Calculated properties

Crystal  Symmetry  Theory  Remark  Result
Mn6GaSnC2  P4/mmm  r²SCAN  -  Wulff shape elongation 1; flatness of the equilibrium crystal shape 1.011; area-weighted mean surface energy from the Wulff construction 1.44 J/m^2; formation energy of a 5-nanometer particle 0.029 eV atom⁻¹; Wadell sphericity of the Wulff polyhedron 0.90
BaGe7P12  R-3  r²SCAN+rVV10  -  Wulff shape elongation 1; flatness of the equilibrium crystal shape 1.09; area fraction of the dominant facet family in the Wulff shape 52 %; area-weighted mean surface energy from the Wulff construction 0.80 J/m^2; formation energy of a 5-nanometer particle -0.089 eV atom⁻¹; Wadell sphericity of the Wulff polyhedron 0.937
Nb₅Se₂  I4/mmm  r²SCAN+rVV10  -  Wulff shape elongation 1; flatness of the equilibrium crystal shape 5.71; area fraction of the dominant facet family in the Wulff shape 75 %; area-weighted mean surface energy from the Wulff construction 0.634 J/m^2; formation energy of a 5-nanometer particle -0.378 eV atom⁻¹; Wadell sphericity of the Wulff polyhedron 0.59
Sc₇SbS₅  Cmcm  r²SCAN+rVV10  -  Wulff shape elongation 1.26; flatness of the equilibrium crystal shape 1.06; area fraction of the dominant facet family in the Wulff shape 55 %; area-weighted mean surface energy from the Wulff construction 1.03 J/m^2; formation energy of a 5-nanometer particle -1.693 eV atom⁻¹; Wadell sphericity of the Wulff polyhedron 0.87
Ti₂PdN  P6₃/mmc  r²SCAN  -  Wulff shape elongation 1.09; flatness of the equilibrium crystal shape 1; area fraction of the dominant facet family in the Wulff shape 39.6 %; area-weighted mean surface energy from the Wulff construction 1.93 J/m^2; formation energy of a 5-nanometer particle -1.047 eV atom⁻¹; Wadell sphericity of the Wulff polyhedron 0.94
SrYF₅  C2/c  r²SCAN+rVV10  -  Wulff shape elongation 1.13; flatness of the equilibrium crystal shape 1.06; area fraction of the dominant facet family in the Wulff shape 22 %; area-weighted mean surface energy from the Wulff construction 0.764 J/m^2; formation energy of a 5-nanometer particle -4.355 eV atom⁻¹; Wadell sphericity of the Wulff polyhedron 0.93
BiInO₂  P6₃/mmc  r²SCAN  -  Wulff shape elongation 1.2; flatness of the equilibrium crystal shape 1; area fraction of the dominant facet family in the Wulff shape 39 %; area-weighted mean surface energy from the Wulff construction 0.78 J/m^2; formation energy of a 5-nanometer particle -1.254 eV atom⁻¹; Wadell sphericity of the Wulff polyhedron 0.94
TiSe5  Cmcm  rev-vdW-DF2  -  Wulff shape elongation 1.29; flatness of the equilibrium crystal shape 2.87; area fraction of the dominant facet family in the Wulff shape 57 %; area-weighted mean surface energy from the Wulff construction 0.29 J/m^2; formation energy of a 5-nanometer particle -0.513 eV atom⁻¹; Wadell sphericity of the Wulff polyhedron 0.73
BaAu  Pnma  r²SCAN+rVV10  -  Wulff shape elongation 1.06; flatness of the equilibrium crystal shape 1.03; area fraction of the dominant facet family in the Wulff shape 26 %; area-weighted mean surface energy from the Wulff construction 0.642 J/m^2; formation energy of a 5-nanometer particle -0.591 eV atom⁻¹; Wadell sphericity of the Wulff polyhedron 0.95
La3Rh7Pd2  R-3m  r²SCAN  -  Wulff shape elongation 1; flatness of the equilibrium crystal shape 1.03; area fraction of the dominant facet family in the Wulff shape 23 %; area-weighted mean surface energy from the Wulff construction 1.638 J/m^2; formation energy of a 5-nanometer particle -0.370 eV atom⁻¹; Wadell sphericity of the Wulff polyhedron 0.98
Zr₂O  P312  r²SCAN+rVV10  -  Wulff shape elongation 1; flatness of the equilibrium crystal shape 1.046; area fraction of the dominant facet family in the Wulff shape 37 %; area-weighted mean surface energy from the Wulff construction 2.01 J/m^2; formation energy of a 5-nanometer particle -1.753 eV atom⁻¹; Wadell sphericity of the Wulff polyhedron 0.95
LaGaBi2  P6/mmm  r²SCAN+rVV10  with most of the surface rearranged  Wulff shape elongation 1; flatness of the equilibrium crystal shape 1.139; area fraction of the dominant facet family in the Wulff shape 38 %; area-weighted mean surface energy from the Wulff construction 0.85 J/m^2; formation energy of a 5-nanometer particle -0.502 eV atom⁻¹; Wadell sphericity of the Wulff polyhedron 0.96
PtTe₂  P-3m1  r²SCAN+D4  -  Wulff shape elongation 1; flatness of the equilibrium crystal shape 3.07; area fraction of the dominant facet family in the Wulff shape 43 %; area-weighted mean surface energy from the Wulff construction 0.44 J/m^2; formation energy of a 5-nanometer particle -0.323 eV atom⁻¹; Wadell sphericity of the Wulff polyhedron 0.76
Zr₂TaGe₂  P4/mbm  r²SCAN+rVV10  -  Wulff shape elongation 1; flatness of the equilibrium crystal shape 1.01; area-weighted mean surface energy from the Wulff construction 2.29 J/m^2; formation energy of a 5-nanometer particle -0.489 eV atom⁻¹; Wadell sphericity of the Wulff polyhedron 0.96
GeSi₇O₁₆  P3₁21  r²SCAN  -  Wulff shape elongation 1; flatness of the equilibrium crystal shape 1.114; area fraction of the dominant facet family in the Wulff shape 99 %; area-weighted mean surface energy from the Wulff construction 1.32 J/m^2; formation energy of a 5-nanometer particle -2.703 eV atom⁻¹; Wadell sphericity of the Wulff polyhedron 0.81
ScIn₂  Cmmm  r²SCAN+rVV10  -  Wulff shape elongation 1.04; flatness of the equilibrium crystal shape 1.05; area-weighted mean surface energy from the Wulff construction 1.102 J/m^2; formation energy of a 5-nanometer particle -0.288 eV atom⁻¹; Wadell sphericity of the Wulff polyhedron 0.93
Fe₈Al₂Si  C2/m  r²SCAN  -  Wulff shape elongation 1.02; flatness of the equilibrium crystal shape 1.05; area fraction of the dominant facet family in the Wulff shape 22 %; area-weighted mean surface energy from the Wulff construction 2.162 J/m^2; formation energy of a 5-nanometer particle 0.034 eV atom⁻¹; Wadell sphericity of the Wulff polyhedron 0.96
Sc₄GaTe  Pnma  r²SCAN+rVV10  -  Wulff shape elongation 1.15; flatness of the equilibrium crystal shape 1.15; area fraction of the dominant facet family in the Wulff shape 32 %; area-weighted mean surface energy from the Wulff construction 1.21 J/m^2; formation energy of a 5-nanometer particle -0.539 eV atom⁻¹; Wadell sphericity of the Wulff polyhedron 0.95
FeAl₅  I4/mcm  r²SCAN  -  Wulff shape elongation 1.07; flatness of the equilibrium crystal shape 1; area-weighted mean surface energy from the Wulff construction 1.37 J/m^2; formation energy of a 5-nanometer particle 0.063 eV atom⁻¹; Wadell sphericity of the Wulff polyhedron 0.97
Cd₄MnTe₅  I-4  r²SCAN+rVV10  -  Wulff shape elongation 1.03; flatness of the equilibrium crystal shape 1; area fraction of the dominant facet family in the Wulff shape 64 %; area-weighted mean surface energy from the Wulff construction 0.40 J/m^2; formation energy of a 5-nanometer particle -0.407 eV atom⁻¹; Wadell sphericity of the Wulff polyhedron 0.914
Y₅Al₃  P6₃/mcm  r²SCAN  -  Wulff shape elongation 1; flatness of the equilibrium crystal shape 1.144; area fraction of the dominant facet family in the Wulff shape 22 %; area-weighted mean surface energy from the Wulff construction 1.08 J/m^2; formation energy of a 5-nanometer particle -0.106 eV atom⁻¹; Wadell sphericity of the Wulff polyhedron 0.98
Ta₂NbW₈  C2/m  r²SCAN  -  Wulff shape elongation 1.01; flatness of the equilibrium crystal shape 1.01; area fraction of the dominant facet family in the Wulff shape 25.4 %; area-weighted mean surface energy from the Wulff construction 3.38 J/m^2; formation energy of a 5-nanometer particle 0.370 eV atom⁻¹; Wadell sphericity of the Wulff polyhedron 0.94
Ca₂YO₃  Immm  r²SCAN  -  Wulff shape elongation 1.02; flatness of the equilibrium crystal shape 1.02; area fraction of the dominant facet family in the Wulff shape 35 %; area-weighted mean surface energy from the Wulff construction 0.727 J/m^2; formation energy of a 5-nanometer particle -3.045 eV atom⁻¹; Wadell sphericity of the Wulff polyhedron 0.92
cubic Ni₄N  -  r²SCAN  -  Wulff shape elongation 1; flatness of the equilibrium crystal shape 1; area-weighted mean surface energy from the Wulff construction 1.83 J/m^2; formation energy of a 5-nanometer particle 0.232 eV atom⁻¹; Wadell sphericity of the Wulff polyhedron 0.96
In4As3Se  I-42m  r²SCAN+rVV10  -  Wulff shape elongation 1.08; flatness of the equilibrium crystal shape 1; area fraction of the dominant facet family in the Wulff shape 33 %; area-weighted mean surface energy from the Wulff construction 0.46 J/m^2; formation energy of a 5-nanometer particle -0.222 eV atom⁻¹; Wadell sphericity of the Wulff polyhedron 0.95
BaGeF₆  R-3m  r²SCAN  -  Wulff shape elongation 1.75; flatness of the equilibrium crystal shape 1; area fraction of the dominant facet family in the Wulff shape 72 %; area-weighted mean surface energy from the Wulff construction 0.37 J/m^2; formation energy of a 5-nanometer particle -3.327 eV atom⁻¹; Wadell sphericity of the Wulff polyhedron 0.87
Sc5Ru  C2/m  r²SCAN  -  Wulff shape elongation 1.14; flatness of the equilibrium crystal shape 1.15; area fraction of the dominant facet family in the Wulff shape 17 %; area-weighted mean surface energy from the Wulff construction 1.291 J/m^2; formation energy of a 5-nanometer particle 0.004 eV atom⁻¹; Wadell sphericity of the Wulff polyhedron 0.94
ZrNbGa  I4/mmm  r²SCAN  -  Wulff shape elongation 1; flatness of the equilibrium crystal shape 1.196; area fraction of the dominant facet family in the Wulff shape 40 %; area-weighted mean surface energy from the Wulff construction 2.00 J/m^2; formation energy of a 5-nanometer particle -0.209 eV atom⁻¹; Wadell sphericity of the Wulff polyhedron 0.93
Dy₃Y₂Se₇  C2/m  r²SCAN  -  Wulff shape elongation 1.02; flatness of the equilibrium crystal shape 1.119; area fraction of the dominant facet family in the Wulff shape 55 %; area-weighted mean surface energy from the Wulff construction 0.57 J/m^2; formation energy of a 5-nanometer particle -2.040 eV atom⁻¹; Wadell sphericity of the Wulff polyhedron 0.85
stannite-type Cu₂ZnGeTe₄  -  r²SCAN+rVV10  -  Wulff shape elongation 1; flatness of the equilibrium crystal shape 1.02; area fraction of the dominant facet family in the Wulff shape 30 %; area-weighted mean surface energy from the Wulff construction 0.53 J/m^2; formation energy of a 5-nanometer particle -0.094 eV atom⁻¹; Wadell sphericity of the Wulff polyhedron 0.96
La2SiO5  P21/c  r²SCAN+rVV10  -  Wulff shape elongation 1.082; flatness of the equilibrium crystal shape 1.1; area fraction of the dominant facet family in the Wulff shape 23 %; area-weighted mean surface energy from the Wulff construction 1.08 J/m^2; formation energy of a 5-nanometer particle -3.525 eV atom⁻¹; Wadell sphericity of the Wulff polyhedron 0.92
ZrCoGe  Pnma  r²SCAN  -  Wulff shape elongation 1.12; flatness of the equilibrium crystal shape 1.068; area fraction of the dominant facet family in the Wulff shape 28 %; area-weighted mean surface energy from the Wulff construction 1.89 J/m^2; formation energy of a 5-nanometer particle -0.449 eV atom⁻¹; Wadell sphericity of the Wulff polyhedron 0.95